With r2SCAN+rVV10 with HSE06 band edges, we obtain for P4/nmm BaHBr(001) on I-42d AgInSe2(101) a valence band discontinuity ΔE_v (positive if higher in BaHBr) of -0.588 eV and a conduction band discontinuity ΔE_c (positive if higher in BaHBr) of 2.61 eV. With r2SCAN+rVV10 with HSE06 band edges, we obtain for Pnma Sb2S3(100) on top of F-43m InSb(110) a valence band discontinuity ΔE_v (positive if higher in Sb2S3) of -1.03 eV and a conduction band discontinuity ΔE_c (positive if higher in Sb2S3) of 0.662 eV. With r2SCAN+rVV10 with HSE06 band edges, we obtain for Pnnm RuP2(001) on top of 4H SiC(10-10) a valence band discontinuity ΔE_v (positive if higher in RuP2) of 0.915 eV and a conduction band discontinuity ΔE_c (positive if higher in RuP2) of -1.18 eV. With r2SCAN+rVV10 with HSE06 band edges, we obtain for R-3m Ba2PCl(0001) on P63/mmc BaNiO3(10-10) a valence band discontinuity ΔE_v (positive if higher in Ba2PCl) of 2.30 eV and a conduction band discontinuity ΔE_c (positive if higher in Ba2PCl) of 0.915 eV. With r2SCAN+rVV10 with HSE06 band edges, we obtain for F-43m GaSb(110) on top of Fm-3m Li2Se(110) a valence band discontinuity ΔE_v (positive if higher in GaSb) of 2.41 eV and a conduction band discontinuity ΔE_c (positive if higher in GaSb) of -0.656 eV. With r2SCAN+rVV10 with HSE06 band edges, we obtain for Pm-3m PbTiO3(100) on top of Fd-3m Ge(100) a valence band discontinuity ΔE_v (positive if higher in PbTiO3) of -2.50 eV and a conduction band discontinuity ΔE_c (positive if higher in PbTiO3) of -0.468 eV. With r2SCAN+rVV10 with HSE06 band edges, we obtain for Pnma LaAsTe(100) on top of I-42d CuInS2(110) a valence band discontinuity ΔE_v (positive if higher in LaAsTe) of 0.532 eV and a conduction band discontinuity ΔE_c (positive if higher in LaAsTe) of -0.201 eV. Calculations on I4/mmm Rb2HgO2(110) on top of Fd-3m Si(110) with r2SCAN+rVV10 with HSE06 band edges yield a valence band discontinuity ΔE_v (positive if higher in Rb2HgO2) of -1.94 eV and a conduction band discontinuity ΔE_c (positive if higher in Rb2HgO2) of 0.334 eV. Calculations on P4/nmm SnO(001) on top of Fm-3m NaCl(100), coincidence cell 2 with r2SCAN+rVV10 with HSE06 band edges yield a valence band discontinuity ΔE_v (positive if higher in SnO) of 3.32 eV and a conduction band discontinuity ΔE_c (positive if higher in SnO) of -3.12 eV. With r2SCAN+rVV10 with HSE06 band edges, we obtain for P3_121 GeO2(10-10) on top of R-3 MgPdF6(0001) a valence band discontinuity ΔE_v (positive if higher in GeO2) of 0.802 eV and a conduction band discontinuity ΔE_c (positive if higher in GeO2) of 2.00 eV. Calculations on Pa-3 PtP2(100) on top of I4_1/amd Mg2NF(001) with r2SCAN+rVV10 with HSE06 band edges yield a valence band discontinuity ΔE_v (positive if higher in PtP2) of 1.66 eV and a conduction band discontinuity ΔE_c (positive if higher in PtP2) of -0.254 eV. Calculations on F-43m CdTe(110) on top of R-3m AgScO2(01-12), coincidence cell 2 with r2SCAN+rVV10 with HSE06 band edges yield a valence band discontinuity ΔE_v (positive if higher in CdTe) of 1.35 eV and a conduction band discontinuity ΔE_c (positive if higher in CdTe) of -0.877 eV.